Computed values

Zn2SnO4 (P4122) doped with 1.5×10^21 cm^-3 Ti on Zn sites (6.25% substitution) (ordered array of neutral impurities, 6 nearest-neighbor O, pure host's r2SCAN lattice, local symmetry 2, spin-orbit coupling neglected) was studied in TASK on r2SCAN geometries (remark: not checked against measurements), where its mean energy of the second-lowest majority-spin Ti d level in the conduction band above the valence band edge equals 4.30 eV, its second-lowest majority-spin Ti d conduction-band level bottom above the VBM equals 4.19 eV, its top of the second-lowest majority-spin Ti d level in the conduction band above the valence band edge equals 4.34 eV, its occupation of the second-lowest majority-spin Ti d level in the CB equals 20 % and its Ti weight of the second-lowest majority-spin Ti d level in the CB equals 75 %.